DFT results

We ran PBEsol on r²SCAN+rVV10 geometries on a shorted capacitor of polar (Pca21) ZrO2 (001) between Rh(111) electrodes (8 cation planes thick, fcc Rh strained to fit the film, abrupt single-domain model, polarization counted from cubic fluorite) (remark: the same calculation in HSE06 missed its lab check) and found that its hole barrier Φh at the interface with positive bound polarization charge is 1.55 eV.